ZnAl2ZrN4 (space group Pm); HSE; lowest optical phonon at the zone centre (negative if imaginary): 136.1 cm⁻¹
tetragonal H₄Lu₂S₂Sr (space group I4/mmm); CHGNet 0.3.0 (machine-learned potential); lowest optical phonon at the zone centre (negative if imaginary): -191.8 cm⁻¹